Computed values

With r²SCAN+rVV10, we obtain for Zr2SnS6 in C2/m (on the lattice of Zr2TiS6) (remark: without LO-TO splitting) a highest optical phonon frequency at Γ of 356 cm⁻¹.
Calculations on Cu4GaLu in Cmmm, No. 65 with PET-OMAD-S (machine-learned potential) yield a bulk modulus B of 112 GPa.